Calculated properties

Task: estimate the ωB97M-V/SMD//B3LYP-D4 result for the third transition state in the aqueous cleavage of the In-O bond of In(OH)2(H2O)-OGa(OH)2(H2O) (a cluster model of an oxide of In, Ga, Zn or Sn, such as IGZO or ITO) by H3PO4 (3 further explicit waters, etchant at 1 mol/L, a path on which the metal first binds the new group; at this point: In-O breaks).
Answer: intrinsic atomic orbital charge on the central In 1.63 e and intrinsic atomic orbital charge on the leaving O -0.86 e